Simulation summary

2H-AlCuO2 in P63/mmc, at 3 GPa; LDA (VWN); electron effective mass: 0.67 m_e
SiGe₃C₄ in P4̄3m, No. 215, +2% uniaxial strain along [001]; r2SCAN+D3(BJ); electron effective mass: 0.37 m_e
Na2SrPbS4 in I-42m; DFT (r2SCAN) (remark: doubtful); electron effective mass: 0.86 m_e
LiBiSe2 in P4mm; PBE+D3 (remark: doubtful); electron effective mass: 0.13 m_e
Sn4Se3Te in P4mm, on the lattice of Pb4Se3Te; DFT (r2SCAN) (remark: doubtful: the gap is so narrow that the bands may be inverted); electron effective mass: 0.16 m_e
NbVO₅ in Cm, No. 8; rev-vdW-DF2; electron effective mass: 1.31 m_e
CaAl2HfO6 in Imm2, -1.2% uniaxial strain along [100]; DFT (PBEsol); electron effective mass: 1.11 m_e
KLaHf₂O₆ in Amm2, No. 38; DFT (r2SCAN); electron effective mass: 0.66 m_e